With r²SCAN, we obtain for ScZr3 in Imm2 a free-carrier plasma energy without interband screening of 2.98 eV, a minimum unscreened plasma energy over polarizations of 2.32 eV, a position of the lowest plasmon resonance of 7.27 eV, a −Re(ε)/Im(ε) at a wavelength of 633 nm of 0.00, a solar absorptivity of the opaque material of 39 % and a daylight transmission at 10 nm thickness of 17 %.
With r²SCAN, we obtain for Ti5GaSb3 in No. 193 a free-carrier plasma energy without interband screening of 2.05 eV, a minimum unscreened plasma energy over polarizations of 1.98 eV, a position of the lowest plasmon resonance of 17.79 eV, a solar absorptivity of the opaque material of 45 %, a daylight transmission at 10 nm thickness of 28 % and a spectral extent of optical hyperbolicity of 0.00 eV.
With r²SCAN, we obtain for Ti3C in Immm a free-carrier plasma energy without interband screening of 3.50 eV, a minimum unscreened plasma energy over polarizations of 3.03 eV, a solar absorptivity of the opaque material of 48 %, a daylight transmission at 10 nm thickness of 27 % and a mean imaginary dielectric constant ε₂ due to interband transitions at wavelengths of 800 to 2500 nm of 25.
Calculations on W3CrB2 in No. 42 with r²SCAN yield a free-carrier plasma energy without interband screening of 4.00 eV, a minimum unscreened plasma energy over polarizations of 3.66 eV, a solar absorptivity of the opaque material of 42 %, a daylight transmission at 10 nm thickness of 19 %, a spectral extent of optical hyperbolicity of 0.00 eV and a mean imaginary dielectric constant ε₂ due to interband transitions at wavelengths of 800 to 2500 nm of 42.
With r²SCAN, we obtain for tetragonal Mo5Si3 in No. 140 a free-carrier plasma energy without interband screening of 3.43 eV, a minimum unscreened plasma energy over polarizations of 3.29 eV, a position of the lowest plasmon resonance of 22.69 eV, a solar absorptivity of the opaque material of 38 %, a daylight transmission at 10 nm thickness of 19 % and a spectral extent of optical hyperbolicity of 0.00 eV.
With r²SCAN, we obtain for Ag6GaSn in No. 123 a free-carrier plasma energy without interband screening of 7.85 eV, a minimum unscreened plasma energy over polarizations of 7.72 eV, a −Re(ε)/Im(ε) at a wavelength of 633 nm of 3.5, a solar absorptivity of the opaque material of 18 %, a daylight transmission at 10 nm thickness of 46 % and a spectral extent of optical hyperbolicity of 0.00 eV.
Calculations on La5Sn3O in P63/mcm with r²SCAN yield a free-carrier plasma energy without interband screening of 1.72 eV, a minimum unscreened plasma energy over polarizations of 1.67 eV, a position of the lowest plasmon resonance of 12.44 eV, a solar absorptivity of the opaque material of 54 %, a daylight transmission at 10 nm thickness of 27 % and a spectral extent of optical hyperbolicity of 0.00 eV.
Calculations on La2Pd2Ge in No. 71 with r²SCAN yield a free-carrier plasma energy without interband screening of 2.53 eV, a minimum unscreened plasma energy over polarizations of 2.22 eV, a position of the lowest plasmon resonance of 12.07 eV, a solar absorptivity of the opaque material of 48 %, a daylight transmission at 10 nm thickness of 25 % and a spectral extent of optical hyperbolicity of 0.00 eV.
Calculations on LaPd3Zn2 in No. 191 with r²SCAN yield a free-carrier plasma energy without interband screening of 4.69 eV, a minimum unscreened plasma energy over polarizations of 3.59 eV, a position of the lowest plasmon resonance of 8.22 eV, a −Re(ε)/Im(ε) at a wavelength of 633 nm of 0.26, a solar absorptivity of the opaque material of 37 % and a daylight transmission at 10 nm thickness of 28 %.
With r2SCAN+rVV10, we obtain for PtTe in No. 166 a free-carrier plasma energy without interband screening of 4.73 eV, a minimum unscreened plasma energy over polarizations of 3.03 eV, a position of the lowest plasmon resonance of 16.63 eV, a solar absorptivity of the opaque material of 44 %, a daylight transmission at 10 nm thickness of 21 % and a spectral extent of optical hyperbolicity of 0.00 eV.
With r²SCAN, we obtain for NaCl-type ThS a free-carrier plasma energy without interband screening of 5.83 eV, a position of the lowest plasmon resonance of 13.59 eV, a −Re(ε)/Im(ε) at a wavelength of 633 nm of 2.2, a solar absorptivity of the opaque material of 27 %, a daylight transmission at 10 nm thickness of 57 % and a mean imaginary dielectric constant ε₂ due to interband transitions at wavelengths of 800 to 2500 nm of 28.
Calculations on Ca5Pd4 in No. 12 with r²SCAN yield a free-carrier plasma energy without interband screening of 3.36 eV, a minimum unscreened plasma energy over polarizations of 3.07 eV, a position of the lowest plasmon resonance of 9.37 eV, a −Re(ε)/Im(ε) at a wavelength of 633 nm of 0.58, a solar absorptivity of the opaque material of 42 % and a daylight transmission at 10 nm thickness of 45 %.
Calculations on ScRhAgAu in No. 47 with r²SCAN yield a free-carrier plasma energy without interband screening of 3.22 eV, a minimum unscreened plasma energy over polarizations of 2.99 eV, a position of the lowest plasmon resonance of 9.93 eV, a solar absorptivity of the opaque material of 40 %, a daylight transmission at 10 nm thickness of 12 % and a spectral extent of optical hyperbolicity of 0.00 eV.
Calculations on Y4Pt2Zn5 in No. 10 with r²SCAN yield a free-carrier plasma energy without interband screening of 3.84 eV, a minimum unscreened plasma energy over polarizations of 3.32 eV, a position of the lowest plasmon resonance of 12.97 eV, a −Re(ε)/Im(ε) at a wavelength of 633 nm of 0.63, a solar absorptivity of the opaque material of 34 % and a daylight transmission at 10 nm thickness of 35 %.
Calculations on Ta3Cr in No. 71 with r²SCAN yield a free-carrier plasma energy without interband screening of 6.06 eV, a minimum unscreened plasma energy over polarizations of 4.76 eV, a position of the lowest plasmon resonance of 14.86 eV, a solar absorptivity of the opaque material of 37 %, a daylight transmission at 10 nm thickness of 20 % and a spectral extent of optical hyperbolicity of 0.00 eV.
Calculations on LiCa2Pd3 in No. 166 with r²SCAN yield a free-carrier plasma energy without interband screening of 4.42 eV, a minimum unscreened plasma energy over polarizations of 3.71 eV, a position of the lowest plasmon resonance of 7.68 eV, a −Re(ε)/Im(ε) at a wavelength of 633 nm of 0.27, a solar absorptivity of the opaque material of 42 % and a daylight transmission at 10 nm thickness of 38 %.
With r²SCAN, we obtain for FeAu3 in No. 123 a free-carrier plasma energy without interband screening of 5.69 eV, a minimum unscreened plasma energy over polarizations of 3.86 eV, a −Re(ε)/Im(ε) at a wavelength of 633 nm of 0.94, a solar absorptivity of the opaque material of 29 %, a daylight transmission at 10 nm thickness of 32 % and a spectral extent of optical hyperbolicity of 0.00 eV.
Calculations on LaY2Zr in No. 160 with r²SCAN yield a free-carrier plasma energy without interband screening of 2.75 eV, a minimum unscreened plasma energy over polarizations of 1.73 eV, a position of the lowest plasmon resonance of 12.00 eV, a −Re(ε)/Im(ε) at a wavelength of 633 nm of 0.28, a solar absorptivity of the opaque material of 37 % and a daylight transmission at 10 nm thickness of 22 %.
Calculations on Ba3Sr2Al5Sn in No. 187 with r²SCAN yield a free-carrier plasma energy without interband screening of 2.39 eV, a minimum unscreened plasma energy over polarizations of 2.13 eV, a position of the lowest plasmon resonance of 10.63 eV, a solar absorptivity of the opaque material of 49 %, a daylight transmission at 10 nm thickness of 24 % and a spectral extent of optical hyperbolicity of 0.00 eV.
With r²SCAN, we obtain for Ni3InN in Pm-3m a free-carrier plasma energy without interband screening of 3.04 eV, a solar absorptivity of the opaque material of 56 %, a daylight transmission at 10 nm thickness of 38 % and a mean imaginary dielectric constant ε₂ due to interband transitions at wavelengths of 800 to 2500 nm of 21.
Calculations on Ba3In2Ga2Ge4 in No. 164 with r²SCAN yield a free-carrier plasma energy without interband screening of 2.64 eV, a minimum unscreened plasma energy over polarizations of 1.47 eV, a position of the lowest plasmon resonance of 11.41 eV, a solar absorptivity of the opaque material of 56 %, a daylight transmission at 10 nm thickness of 28 % and a spectral extent of optical hyperbolicity of 0.00 eV.
With r2SCAN+rVV10, we obtain for Ba3Ta2S7 in I4/mmm a free-carrier plasma energy without interband screening of 3.15 eV, a minimum unscreened plasma energy over polarizations of 0.46 eV, a position of the lowest plasmon resonance of 1.37 eV, a width of the transparency window above the plasmon of 0.56 eV, a solar absorptivity of the opaque material of 62 % and a daylight transmission at 10 nm thickness of 74 %.
Calculations on Ni3Cu in No. 65 with r²SCAN yield a free-carrier plasma energy without interband screening of 6.55 eV, a minimum unscreened plasma energy over polarizations of 6.28 eV, a −Re(ε)/Im(ε) at a wavelength of 633 nm of 0.71, a solar absorptivity of the opaque material of 28 %, a daylight transmission at 10 nm thickness of 25 % and a spectral extent of optical hyperbolicity of 0.00 eV.
With r²SCAN, we obtain for AuZn in No. 198 a free-carrier plasma energy without interband screening of 6.84 eV, a −Re(ε)/Im(ε) at a wavelength of 633 nm of 0.75, a solar absorptivity of the opaque material of 24 %, a daylight transmission at 10 nm thickness of 18 % and a mean imaginary dielectric constant ε₂ due to interband transitions at wavelengths of 800 to 2500 nm of 54.
With r²SCAN, we obtain for Mg5Zn2 in No. 15 a free-carrier plasma energy without interband screening of 5.19 eV, a minimum unscreened plasma energy over polarizations of 4.97 eV, a position of the lowest plasmon resonance of 11.35 eV, a −Re(ε)/Im(ε) at a wavelength of 633 nm of 1.5, a solar absorptivity of the opaque material of 16 % and a daylight transmission at 10 nm thickness of 18 %.
With r²SCAN, we obtain for NiAuZn in No. 8 a free-carrier plasma energy without interband screening of 5.68 eV, a minimum unscreened plasma energy over polarizations of 4.12 eV, a −Re(ε)/Im(ε) at a wavelength of 633 nm of 0.21, a solar absorptivity of the opaque material of 37 %, a daylight transmission at 10 nm thickness of 25 % and a spectral extent of optical hyperbolicity of 0.00 eV.
With r²SCAN, we obtain for TiNbAuGa in No. 47 a free-carrier plasma energy without interband screening of 3.52 eV, a minimum unscreened plasma energy over polarizations of 3.26 eV, a position of the lowest plasmon resonance of 15.10 eV, a −Re(ε)/Im(ε) at a wavelength of 633 nm of 0.06, a solar absorptivity of the opaque material of 42 % and a daylight transmission at 10 nm thickness of 29 %.
With r²SCAN, we obtain for YAu4In3 in No. 166 a free-carrier plasma energy without interband screening of 5.69 eV, a minimum unscreened plasma energy over polarizations of 5.08 eV, a position of the lowest plasmon resonance of 11.68 eV, a −Re(ε)/Im(ε) at a wavelength of 633 nm of 0.52, a solar absorptivity of the opaque material of 28 % and a daylight transmission at 10 nm thickness of 19 %.
Calculations on Rh3PtBi4 in No. 10 with r²SCAN yield a free-carrier plasma energy without interband screening of 5.80 eV, a minimum unscreened plasma energy over polarizations of 5.32 eV, a position of the lowest plasmon resonance of 14.84 eV, a −Re(ε)/Im(ε) at a wavelength of 633 nm of 0.58, a solar absorptivity of the opaque material of 34 % and a daylight transmission at 10 nm thickness of 31 %.
With r²SCAN, we obtain for Pd9Au2Bi4 in No. 164 a free-carrier plasma energy without interband screening of 4.80 eV, a minimum unscreened plasma energy over polarizations of 3.51 eV, a position of the lowest plasmon resonance of 11.39 eV, a −Re(ε)/Im(ε) at a wavelength of 633 nm of 0.07, a solar absorptivity of the opaque material of 39 % and a daylight transmission at 10 nm thickness of 23 %.
Calculations on Zr2CuGa2 in No. 12 with r²SCAN yield a free-carrier plasma energy without interband screening of 3.22 eV, a minimum unscreened plasma energy over polarizations of 2.96 eV, a position of the lowest plasmon resonance of 15.87 eV, a solar absorptivity of the opaque material of 47 %, a daylight transmission at 10 nm thickness of 31 % and a spectral extent of optical hyperbolicity of 0.00 eV.
With r²SCAN, we obtain for Y2Pd4Ga3Sn in P-4m2 a free-carrier plasma energy without interband screening of 4.54 eV, a minimum unscreened plasma energy over polarizations of 3.42 eV, a position of the lowest plasmon resonance of 13.39 eV, a −Re(ε)/Im(ε) at a wavelength of 633 nm of 0.57, a solar absorptivity of the opaque material of 37 % and a daylight transmission at 10 nm thickness of 37 %.